alpha-Al2O3 (space group R-3c, no. 167), iridium incorporated on the aluminum sublattice, charge -3, spin 1/2, about C1 symmetry, nucleus: Al with 6 O at 1.84 to 1.97 Å, 4.44 Å from the atom with the most spin by HSE06 (remark: this charge is never the stable one; the isotropic part lacks core polarization) -> isotropic component of the aluminum-27 hyperfine interaction 22.7 MHz, ²⁷Al anisotropic hyperfine constant b (A∥ = a + 2b) 1.48 MHz
substitutional nitrogen (N_O) near the interface in an amorphous HfO2-on-InGa3Zn2O8 stack, both layers amorphous, 1.5 Å into the amorphous InGa3Zn2O8 from interface 1, at a site bonded to 2 Ga + 1 Hf, Fermi level at the VBM of amorphous InGa3Zn2O8, against N2 molecules and O2 molecules by HSE06 (remark: one site in one model; includes a wider rearrangement of the stack; not converged with the cell's size; an unsure charge correction; not checked against measurements) -> ΔEf, charge state +2 -1.06 eV
amorphous In-Ga-O with In:Ga = 1:2, O atom (bonded to 1 In and 2 Ga; 3.85 Å from the defect) at an O vacancy (charge 0; the missing O was bonded to 3 Ga; nearest metals Ga at 1.5 Å, In at 2.2 Å, Ga at 2.8 Å, Ga at 2.9 Å and Ga at 3.4 Å) by r2SCAN (remark: not checked against measurements; a learned potential made the glass; with the core hole its sign may differ) -> ΔEB(O 1s, initial state) with respect to the pristine-film O average 0.10 eV, initial-state contribution to the O 1s binding energy shift, referenced to the same atom with no defect present -0.50 eV
aqueous conversion of [Ga(C6H15NO3)(H2O)5]³⁺ (octahedral, singlet, ligand bound by 1 alcohol O, protonated at alcohol O ×2 and amine N) to [Ga(C6H16NO3)(OH)(H2O)4]³⁺ (octahedral, singlet, ligand bound by 1 alcohol OH, protonated at alcohol O ×2, amine N and coordinated alcohol O), balanced by liquid water; ligand, in any protonation state: triethanolamine by LC-ωPBE-D3(BJ)/SMD//B3LYP-D4 with no outer waters (remark: not checked against measurements) -> ΔG°(25 °C) 13.0 kJ mol⁻¹
substrate-free ZrO2 film 6 cation layers thick, cut parallel to the (-111) plane of the monoclinic P21/c crystal, unpassivated slab, 1 substitutional Nb at Zr and 1 substitutional N at O per 44 Å² in-plane cell, dopants in the second cation plane from the surface by one-shot HSE06 on r2SCAN+rVV10 orbitals and geometries (remark: the same calculation in r2SCAN+rVV10 missed its lab check) -> segregation energy relative to the film centre, negative if favourable -0.167 eV per Nb
2-atom Ni cluster on hydroxylated monoclinic HfO2(-111), with 2.3 terminal OH and 2.3 bridging OH per nm², lowest-energy 3D or upright configuration by r2SCAN+rVV10 (remark: the heaped form may be barely stable, or a saddle) -> minimum Ni–Ni distance within the cluster 2.19 Å, shortest bond length to surface O 1.99 Å, overall charge state of the cluster from Bader charge analysis 0.07 e, cluster net spin magnetic moment from Hirshfeld analysis 2.1 μB, E_adh (vs. isolated cluster at its as-adsorbed geometry, positive if bound) 2.02 eV
rhombohedral Bi2Te3 (space group R-3m, no. 166), lithium incorporated on the bismuth sublattice by r2SCAN+rVV10 -> lithium Bader net charge at a total defect charge of -2 0.89 e
reaction Ti(N(CH3)2)2Cl2* → Ti(N(CH3)2)Cl2* + N(CH3)2* on Al-terminated γ-TiAl(110) precovered with 3.7 N(CH3)2 per nm², slab cell with a surface area of 1.37 nm² by RPBE//rev-vdW-DF2 (remark: the layer rearranges into a higher form than its reference, and a lower one may exist) -> Ea,app (from the gas-phase reactant) 5.68 eV
Ge-O bond breaking by HF(aq) plus H3O⁺(aq) in GeO2 modeled as a Ge(OGeH3)(OH)2-OGeH3 cluster, 3 additional explicit water molecules, 1 M preassociated etchant, associative pathway by LC-ωPBE-D3(BJ)/SMD//B3LYP-D4 (remark: this method missed its lab check) -> ΔG‡ at 25 °C (maximum rise in G from the reactants or any prior minimum) 35.8 kJ mol⁻¹, log10 of the reaction rate per bond in 1/s from the Eyring equation at 25 °C with the preassociated etchant complex at 1 M 6.5
NbAl3 (space group I4/mmm), K on Nb's site by PBEsol on r2SCAN geometries (remark: not checked against measurements) -> defect formation energy of dissolved K, chemical potentials fixed by bulk K and bulk Nb 5.15 eV
elementary step CH2C(CH2)NH2* → CH2C(CH2)NH* + H* on the Al/Cu-terminated η2-CuAl(001) surface, with cell axes ordered b < c < a by RPBE//rev-vdW-DF2 (remark: not checked against measurements) -> ΔE of reaction with adsorbates at infinite separation -0.26 eV
(111) face of bare aluminum, ordered monolayer of the thiol C12H23F3S (R-SH → RS* + ½ H2, R = 12,12,12-trifluorododecyl), packing density 3.63 molecules/nm², 1 per supercell by rev-vdW-DF2 (remark: this kind of calculation missed its lab check) -> SAM thickness (uncoated surface's top atom to molecules' top atom, H atoms excluded) 13.6 Å
Os (space group P6_3/mmc, no. 194), under (0001)[2-1-10] shear, all other stress components relaxed by RPBE (remark: not checked against measurements; in r2SCAN an instability sets in before the peak) -> shear strain (engineering) at peak stress 15.4 %
CH3I surface species on NiSi(010) with Ni and Si in the outermost layer (axis lengths b < a < c) by detailed balance with unit sticking on r2SCAN+rVV10//rev-vdW-DF2 (remark: the same calculation in rev-vdW-DF2 missed its lab check on binding energies) -> log10 k_des (s⁻¹) at 200 °C 7.9, log10 k_des (s⁻¹) at 300 °C 9.0, log10 k_des (s⁻¹) at 400 °C 9.8
a-Al2O3 on a-InGaZn4O7, Al atom (bonded to 5 O at 1.76 to 1.90 Å; 4.6 Å from the defect's centre; 3.3 Å into the amorphous Al2O3 from the other interface) at an O vacancy with added H (charge +3; 3.7 Å into the amorphous Al2O3 from the interface) in a stack by HSE06 ΔSCF (remark: atoms' shifts narrowly missed their lab check; one small model of the interface; includes a wider rearrangement of the stack; atoms move off their sites; the passivant doesn't stay bonded at the defect; a lower structure may be missing; the frozen core made Al's shifts 12% off in test molecules) -> ΔBE(Al 2p) vs. the interior mean of defect-free amorphous Al2O3 1.00 eV
gas-phase dissociative ionization e⁻ + GaMe2(iPr-amd) → GaMe2⁺ + iPr-amd + 2 e⁻, iPr-amd: N,N'-diisopropylacetamidinato by r2SCAN-D4//ωB97X-D3(BJ) (remark: not checked against measurements) -> reaction threshold energy from thermochemistry at 0 K 10.09 eV
Si4O5N2/Si(001), O atom (bonded to 2 Si at 1.63 to 1.64 Å with an angle of 130°; 0.2 Å from the defect's centre; 3.2 Å into the amorphous Si4O5N2 from the interface) at an N vacancy (charge 0; spin moment 1 μB; 3.0 Å into the amorphous Si4O5N2 from the interface) in a stack by r2SCAN ΔSCF on HSE06 geometries (remark: atoms' shifts narrowly missed their lab check; one small model of the interface; the mean of any spin-split line; atoms move off their sites) -> ΔEB(O 1s) relative to the same atom in the defect-free system 0.25 eV
Si0.5Ge0.5(100), with OH on each dimer's Si and H on its Ge, on alternate sides of the row, band of the antisymmetric Hf-Cl stretch of Cl bonded to Hf (mixed with the motion of the slab's own bonds; 2 modes per cell) at the reacting site after the step O-H* + HfCl4 → O-HfCl3* + HCl, 1.2 nm² cell by PBEsol (remark: one random arrangement of the alloy; the product may have lower forms; less sure, as it couples to atoms that were held) -> intensity-weighted band center in the harmonic approximation 382 cm⁻¹
a single P adatom on Rh(110) by PBEsol -> minimum adatom–Rh distance in the ground-state adsorption geometry 2.27 Å, height above the topmost atom of the clean surface at the most stable adsorption site 0.95 Å, q_Bader at the most stable adsorption site -0.02 e, Hirshfeld spin moment (absolute value) of the adsorbed atom at its global-minimum adsorption site 0.00 μB
reaction SiH4* + Br* -> SiH3* + HBr* on silicon-terminated Mo3Si(110) precovered with 7.4 Br/nm², slab cell with a surface area of 1.35 nm² by RPBE//rev-vdW-DF2 (remark: the barrier may be too high, as the path starts above the reactants' lowest state; the layer rearranges into a higher form than its reference, and a lower one may exist; only an estimate, as no saddle converged) -> activation energy relative to the separately adsorbed reactants 4.14 eV
transition state of the gas-phase silylation MnCp2 + SiH4 → Mn(SiH3)Cp + CpH, sextet path by ωB97X-D3(BJ) -> distance between the Mn and C atoms of the bond being broken 2.45 Å, MBO(Mn–C) for the breaking bond 0.81, distance between the H and Si atoms of the bond being broken 1.90 Å, MBO(H–Si) for the breaking bond 0.43, bond-forming Mn···Si distance 2.64 Å, Mayer's bond order for the nascent manganese-silicon bond 0.52
monoclinic ZrO2 (space group P2_1/c, no. 14), chlorine incorporated on the oxygen sublattice neighboring strontium incorporated on the zirconium sublattice, charge -2, spin 1/2, on the O site with 3 Zr at a mean 2.09 Å, about C1 symmetry, nucleus: O with 4 Zr at 2.14 to 2.30 Å, 3.75 Å from the atom with the most spin by HSE06 -> principal component of A(¹⁷O) with the smallest absolute value 1.35 MHz, ¹⁷O principal hyperfine coupling constant (middle by magnitude) 1.51 MHz, largest-magnitude principal value of the ¹⁷O hyperfine tensor -5.21 MHz, core correction A1c to the ¹⁷O Fermi-contact hyperfine coupling 1.42 MHz
hexagonal La2O3 (space group P-3m1, no. 164), cobalt incorporated on the lanthanum sublattice, charge +3, spin 5/2, about Cs symmetry, nucleus: O with 1 Co at 1.79 Å and 3 La at 2.65 to 3.21 Å, 1.79 Å from the atom with the most spin by r2SCAN on HSE06 geometries (remark: a lower, rearranged state exists; in a test radical the isotropic part was over 25% off the all-electron value) -> isotropic hyperfine interaction with the oxygen-17 nucleus -17.2 MHz, uniaxial hyperfine constant b of the oxygen-17 nucleus (A∥ = a + 2b) 2.23 MHz
zinc-blende GaAs (space group F-43m), C on As's site next to a vacancy of As, charge +1, spin 1/2, about Cs symmetry, nucleus: Ga with 4 As at 2.45 to 2.47 Å, 3.99 Å from the atom with the most spin by PBEsol on HSE06 geometries (remark: this charge is never the stable one) -> atomic spin population (Voronoi partitioning) 0.014 electrons